First-principles data

HgMgO4Zn2 (P3m1) was studied in MACE-MPA-0+D3(BJ) (machine-learned potential) (remark: without LO-TO splitting), where its top zone-centre optical mode equals 564 cm-1.
Pb2S3Sn2Te (Amm2) was studied in LDA (remark: without LO-TO splitting), where its top zone-centre optical mode equals 256 cm-1.
Within PBEsol, stannite Cu2GeHgS4 (uniaxial strain ∥ [110]: -0.75%) (remark: without LO-TO splitting) is found to have a top zone-centre optical mode of 369 cm-1.
Within r2SCAN, AgPt5 (Cmmm) (remark: without LO-TO splitting) is found to have a top zone-centre optical mode of 195 cm-1.
Within HSE06, Hf2N3Y (P-3m1) (remark: without LO-TO splitting) is found to have a top zone-centre optical mode of 532 cm-1.
Within PET-OMat-S (machine-learned potential), CdScSe2 (R-3m) (remark: without LO-TO splitting) is found to have a top zone-centre optical mode of 277 cm-1.
Within SevenNet-0 (machine-learned potential), N2NbZr (P4/mmm) (shear strain of +2.25% between the [110] and [001] directions) (remark: without LO-TO splitting) is found to have a top zone-centre optical mode of 373 cm-1.
CaPt2Y (P4/mmm) was studied in PET-OMat-S (machine-learned potential) (remark: without LO-TO splitting), where its top zone-centre optical mode equals 222 cm-1.